Task: estimate the PBEsol+DMFT result for Mn6CoPt [P4/mmm].
Answer: largest lasting moment of a d shell in the paramagnet 1.965 μB and largest instantaneous moment of a d shell 2.728 μB

Task: estimate the PBEsol+DMFT result for a (11-20) slab of LiCrSe2 (thickness ≈ 7 Å, indexed as {110} in the underlying cubic cell).
Answer: largest lasting moment of a d shell in the paramagnet 3.244 μB and largest instantaneous moment of a d shell 3.461 μB

Task: estimate the PBEsol+DMFT result for FeCoAl [P3m1].
Answer: largest lasting moment of a d shell in the paramagnet 2.419 μB and largest instantaneous moment of a d shell 2.675 μB

Q: What does PBEsol+DMFT give for the (001) surface of Ti2V2C3 [C2/m] (9.9 Å film)?
A: The largest lasting moment of a d shell in the paramagnet is 0.424 μB, the largest instantaneous moment of a d shell is 1.822 μB and the mass enhancement of the quasiparticles is 1.245.

Q: What does PBEsol+DMFT give for a W atom occupying a Nb lattice site (W(Nb)) in Nb2GaC MAX phase [P63/mmc] (1/16 substitution)?
A: The largest lasting moment of a d shell in the paramagnet is 0.082 μB and the largest instantaneous moment of a d shell is 1.694 μB.

Task: estimate the PBEsol+DMFT result for a Pd atom occupying an Ir lattice site (Pd(Ir)) in IrCoNi2Al4 [R-3m] (1/4 substitution).
Answer: largest lasting moment of a d shell in the paramagnet 0.436 μB and largest instantaneous moment of a d shell 1.354 μB

Task: estimate the PBEsol+DMFT result for a (100) slab of CuAl8 (~8 Å thick ({110} of the parent cubic lattice), outermost Al replaced by Ti).
Answer: largest lasting moment of a d shell in the paramagnet 0.572 μB, largest instantaneous moment of a d shell 1.807 μB and mass enhancement of the quasiparticles 1.301

Task: estimate the PBEsol+DMFT result for an Ag atom occupying a Nb lattice site (Ag(Nb)) (5-fold site) in Ba2Nb5O9 [P4/mmm] (1/10 substitution).
Answer: largest lasting moment of a d shell in the paramagnet 0.140 μB and largest instantaneous moment of a d shell 1.550 μB

Task: estimate the PBEsol+DMFT result for a Nb atom occupying a Ta lattice site (Nb(Ta)) in CrB-type TaB (dopant: Nb, 25%).
Answer: largest lasting moment of a d shell in the paramagnet 0.064 μB and largest instantaneous moment of a d shell 1.676 μB

Task: estimate the PBEsol+DMFT result for the (110) facet of Gd3CuO6 [P-1] (thickness t = 8.8 Å).
Answer: largest lasting moment of a d shell in the paramagnet 0.027 μB and largest instantaneous moment of a d shell 0.814 μB

Q: What does PBEsol+DMFT give for the (001) facet of CrAsSe [P213] (thickness t = 12.1 Å)?
A: The largest lasting moment of a d shell in the paramagnet is 3.432 μB and the largest instantaneous moment of a d shell is 3.637 μB.

Q: What does PBEsol+DMFT give for Bi substituting for Mn in MnZn2WO6 [R3] (1 in 4) (remark: not the ground state)?
A: The largest lasting moment of a d shell in the paramagnet is 4.803 μB and the largest instantaneous moment of a d shell is 4.824 μB.

Task: estimate the PBEsol+DMFT result for the (010) surface of Mn2TiS4 [C2/m] (6.6 Å film).
Answer: largest lasting moment of a d shell in the paramagnet 3.807 μB and largest instantaneous moment of a d shell 3.942 μB

Q: What does PBEsol+DMFT give for Fe substituting for Ag in PtAg3 [Pm-3m] (16.7% Fe)?
A: The largest lasting moment of a d shell in the paramagnet is 2.898 μB and the largest instantaneous moment of a d shell is 2.974 μB.

Q: What does PBEsol+DMFT give for NbPtS2Se2 [Cm]?
A: The largest lasting moment of a d shell in the paramagnet is 0.160 μB, the largest instantaneous moment of a d shell is 1.680 μB and the mass enhancement of the quasiparticles is 1.065.

Task: estimate the PBEsol+DMFT result for a N atom occupying an O lattice site (N(O)) (4-fold site) in Ba3Fe2O5Br2 [I213] (1/10 substitution) (remark: not the ground state).
Answer: largest lasting moment of a d shell in the paramagnet 4.645 μB and largest instantaneous moment of a d shell 4.678 μB

Task: estimate the PBEsol+DMFT result for Ir5RhAl6 [Cmmm].
Answer: largest lasting moment of a d shell in the paramagnet 0.071 μB, largest instantaneous moment of a d shell 1.124 μB and mass enhancement of the quasiparticles 1.024

Q: What does PBEsol+DMFT give for RbMgCrBr6 [P312]?
A: The largest lasting moment of a d shell in the paramagnet is 3.163 μB and the largest instantaneous moment of a d shell is 3.330 μB.

Q: What does PBEsol+DMFT give for a neutral Mg vacancy in MgRuCo2C [P4/mmm] (30-atom cell)?
A: The largest lasting moment of a d shell in the paramagnet is 0.686 μB and the largest instantaneous moment of a d shell is 1.529 μB.

Task: estimate the PBEsol+DMFT result for Nb3S4 [P63/m].
Answer: largest lasting moment of a d shell in the paramagnet 0.118 μB and largest instantaneous moment of a d shell 1.657 μB

Q: What does PBEsol+DMFT give for a C atom occupying an O lattice site (C(O)) (2-fold site) in CuSiO3 [Pmma] (1/24 substitution) (remark: not the ground state)?
A: The largest lasting moment of a d shell in the paramagnet is 0.861 μB and the largest instantaneous moment of a d shell is 0.991 μB.

Q: What does PBEsol+DMFT give for NiSiP2 [P3m1]?
A: The largest lasting moment of a d shell in the paramagnet is 0.071 μB, the largest instantaneous moment of a d shell is 1.012 μB and the mass enhancement of the quasiparticles is 1.210.

Q: What does PBEsol+DMFT give for LaY2Fe9 [R-3m]?
A: The largest lasting moment of a d shell in the paramagnet is 1.873 μB, the largest instantaneous moment of a d shell is 2.409 μB and the mass enhancement of the quasiparticles is 3.796.

Task: estimate the PBEsol+DMFT result for ScCoGa3 [Pm-3m].
Answer: largest lasting moment of a d shell in the paramagnet 0.203 μB and largest instantaneous moment of a d shell 1.409 μB

Task: estimate the PBEsol+DMFT result for a Mn atom occupying a Ti lattice site (Mn(Ti)) in LiNbO3-type MgTiO3 [R3c] (dopant: Mn, 25%).
Answer: largest lasting moment of a d shell in the paramagnet 2.948 μB and largest instantaneous moment of a d shell 3.150 μB

Task: estimate the PBEsol+DMFT result for the (010) facet of CoRhAs2 [P21/m] (thickness t = 5.3 Å).
Answer: largest lasting moment of a d shell in the paramagnet 0.259 μB, largest instantaneous moment of a d shell 1.417 μB and mass enhancement of the quasiparticles 1.308

Q: What does PBEsol+DMFT give for the (10-10) facet of MnHfSb2 [P-3m1] (thickness t = 10.3 Å)?
A: The largest lasting moment of a d shell in the paramagnet is 3.512 μB and the largest instantaneous moment of a d shell is 3.658 μB.

Task: estimate the PBEsol+DMFT result for a (001) slab of Ru2Co3 (thickness ≈ 13 Å, indexed as {110} in the underlying cubic cell).
Answer: largest lasting moment of a d shell in the paramagnet 0.738 μB, largest instantaneous moment of a d shell 1.637 μB and mass enhancement of the quasiparticles 1.888

Q: What does PBEsol+DMFT give for an In atom occupying an Al lattice site (In(Al)) in MoCuAl2 [P4/mmm] (dopant: In, 12.5%)?
A: The largest lasting moment of a d shell in the paramagnet is 0.338 μB and the largest instantaneous moment of a d shell is 1.728 μB.

Task: estimate the PBEsol+DMFT result for La2MnPt4Si3 [P-4m2] (remark: not the ground state).
Answer: largest lasting moment of a d shell in the paramagnet 3.575 μB and largest instantaneous moment of a d shell 3.727 μB

Task: estimate the PBEsol+DMFT result for NaCr3O8 [C2/m].
Answer: largest lasting moment of a d shell in the paramagnet 2.795 μB and largest instantaneous moment of a d shell 2.989 μB

Task: estimate the PBEsol+DMFT result for a sheet of CoPtSe4 [P2/m] (2 layers).
Answer: largest lasting moment of a d shell in the paramagnet 0.134 μB, largest instantaneous moment of a d shell 1.336 μB and mass enhancement of the quasiparticles 1.100